formula & system & functional & remark & number density of defects degrading the 300 K lattice thermal conductivity by 10% [per cm³] \\
\hline
sphalerite ZnTe & Sb_Te, -1 charge state, excluding phonon scattering by free carriers & HSE06 (partly with r²SCAN force constants) + T-matrix and Boltzmann transport & the same calculation in r2SCAN missed its lab check on dopants that give free carriers; the defect's scattering is probably a little low; the change in the bonds probably reaches beyond the atoms calculated & 2.3e+20 \\